Simulation summary

Q: What does SCAN+rVV10 give for TbLa₂K₃S₆ in C2/m, No. 12?
A: The highest spin moment of any atom is 5.854 μB.

Task: estimate the BLYP result for SnMnLi₂Se₄ in I4̄, No. 82 (under biaxial strain of -1.5% in the (001) plane).
Answer: highest spin moment of any atom 4.192 μB

Q: What does HISS give for ScGdO₂ in R3̄m, No. 166 (P = 12 GPa)?
A: The highest spin moment of any atom is 6.923 μB.

Task: estimate the DFT-LDA result for TiCrSi₃C₅ in P3m1, No. 156 ((0001) biaxial strain, ε∥ = +1%, ε⊥ = 0).
Answer: highest spin moment of any atom 1.804 μB, E_strain 3.390 meV atom⁻¹ and avg. in-plane stress (+ = tension) 5.022 GPa

Q: What does HISS give for Er2O2S in P-3m1?
A: The highest spin moment of any atom is 2.970 μB.

Task: estimate the PBEsol+U result for PtNiF₆ in R3̄, No. 148 (under biaxial strain of -1.5% in the (101̄0) plane).
Answer: highest spin moment of any atom 1.791 μB

Q: What does mTASK give for Fe₂TlNaSe₄ in C2, No. 5?
A: The highest spin moment of any atom is 3.505 μB.

Q: What does HSE06+D3(BJ) give for NdHI₂ in P6₃/mmc, No. 194 (remark: doubtful: the cells may be in different spin or electronic states, so their differences needn't come from the stated change)?
A: The highest spin moment of any atom is 2.924 μB.

Task: estimate the mBEEF result for MnCoCaGe₂ in I4̄m2, No. 119 (remark: doubtful: the run may have ended in a false, metastable or unconverged electronic or spin state).
Answer: highest spin moment of any atom 3.539 μB

Task: estimate the HSE result for MnTiF6 in Fm-3m (+2% uniaxial strain along [111]).
Answer: highest spin moment of any atom 4.479 μB, E_strain 0.834 meV atom⁻¹ and applied uniaxial stress (σ > 0 for tension) 0.875 GPa

Q: What does DFT-LDA give for OsLiF₆ in R3̄, No. 148 (remark: doubtful: it relaxed to a cell whose proportions differ from the given one's by over 8%)?
A: The highest spin moment of any atom is 1.973 μB.

Task: estimate the WC result for MnSnBa₂O₆ in Fm3̄m, No. 225 (remark: not the ground state).
Answer: highest spin moment of any atom 2.605 μB

Task: estimate the r²SCAN result for MgFeF6 in R-3 (+1.6% biaxial strain in the (0001) plane).
Answer: highest spin moment of any atom 3.391 μB

Task: estimate the HSE result for MnLiSb in P4/nmm, No. 129 (remark: not the ground state).
Answer: highest spin moment of any atom 4.687 μB, average DOS within approximately ±0.2 eV of the Fermi level 0.123 states/eV per atom and degree of spin polarisation around EF -15.65 %

Task: estimate the PBE0-1/3 result for Rb2VCl3F in Immm (remark: not the ground state).
Answer: highest spin moment of any atom 2.695 μB

Task: estimate the r2SCAN0 result for MnTl₂Cl₅Br in I4mm, No. 107.
Answer: highest spin moment of any atom 3.380 μB